Computed values

Formula, Space group, Case, Theory, "Defect's formation energy in mid-gap, under the growth that favours it [eV]"
orthorhombic Ba3ScBi3, "Cmce, no. 64", Cu(Sc), "the study of a defect (r2SCAN+rVV10, against HSE06's band edges, with one trapped carrier's self-interaction removed)", 1.17